* Si3N4 [P63/m], β-Si3N4-type structure, in compression along [10-10], other stresses relaxed: r2SCAN Si-N bond length (most elongated or least shortened bond) under a compressive strain of 0% 1.735 angstrom, Si-N bond length (most elongated or least shortened bond) under a compressive strain of 0.8% 1.736 angstrom, Si-N bond length (most elongated or least shortened bond) under a compressive strain of 2% 1.736 angstrom, Si-N bond length (most elongated or least shortened bond) under a compressive strain of 4% 1.737 angstrom, Si-N bond length (most elongated or least shortened bond) under a compressive strain of 6% 1.740 angstrom, Si-N bond length (most elongated or least shortened bond) under a compressive strain of 8% 1.743 angstrom